platinum telluride PtTe (R-3m), P_{Te} defect, 1 in every 26 substituted by HSE06+D3(BJ) => density of states within about 0.4 eV of the Fermi level 0.361 states/eV per atom
hafnium zirconium nitride Hf5Zr3N8 (P2/m) by LAK => density of states within about 0.4 eV of the Fermi level 0.280 states/eV per atom
CaZr2Pd9 intermetallic (P4/mmm) by HSE06 => density of states within about 0.4 eV of the Fermi level 0.217 states/eV per atom
V2Rh9Al intermetallic (P4/mmm) by HSE06 => density of states within about 0.4 eV of the Fermi level 0.494 states/eV per atom
HfV3Bi2 (Cmcm) by optPBE-vdW (remark: doubtful) => density of states within about 0.4 eV of the Fermi level 0.696 states/eV per atom, spin polarisation near the Fermi level -27.27 %, largest spin moment on one atom 0.747 μB
Cu2Al3 intermetallic (P-3m1), Be_{Al} defect (6-fold site), 1 in every 18 substituted by PBEsol => density of states within about 0.4 eV of the Fermi level 0.259 states/eV per atom
AgIn4SbSe8 (R3m), neutral Vac_{Se} defect (next to 3 In and 1 Sb), calculated in a cell of 28 atoms by HSE06 => density of states within about 0.4 eV of the Fermi level 0.017 states/eV per atom
PtSeTe (P-3m1) by r²SCAN+SOC => density of states within about 0.4 eV of the Fermi level 0.336 states/eV per atom
Sc6PtSn2 intermetallic (P31m), Ga_{Sn} defect, 1 in every 12 substituted by HSE06 => density of states within about 0.4 eV of the Fermi level 0.779 states/eV per atom
TaNb6C3N4 (Cm), O substituting for N (site 4 of 4), 1 in 12 by vdW-DF-cx => density of states within about 0.4 eV of the Fermi level 0.456 states/eV per atom
Hf2TaZr3GaBi2 (Amm2) by LDA => density of states within about 0.4 eV of the Fermi level 0.627 states/eV per atom
barium zinc germanide Ba3Zn4Ge2 (C2/m), neutral Vac_{Ba} defect (site 2 of 2), calculated in a cell of 27 atoms by PBEsol => density of states within about 0.4 eV of the Fermi level 0.579 states/eV per atom
Mg4In3 intermetallic (P63/m), Cu_{Mg} defect (next to 9 In and 3 Mg), 1 in every 16 substituted by r2SCAN => density of states within about 0.4 eV of the Fermi level 0.366 states/eV per atom
iron(II,III) oxide (Fe3O4) (Amm2), Pb_{Fe} defect (site 2 of 2), 1 in every 18 substituted by HSE06 => density of states within about 0.4 eV of the Fermi level 0.045 states/eV per atom, spin polarisation near the Fermi level -61.30 %, net spin moment of the cell 6 μB, largest spin moment on one atom 4.123 μB
CaAg6Al6 intermetallic (C2/m), neutral Vac_{Ag} defect (site 2 of 3), calculated in a cell of 26 atoms by optB88-vdW => density of states within about 0.4 eV of the Fermi level 0.310 states/eV per atom
Nb3Te4 (P63/m), Cl substituting for Te (6-fold site), 1 in 16 by PBEsol => density of states within about 0.4 eV of the Fermi level 0.382 states/eV per atom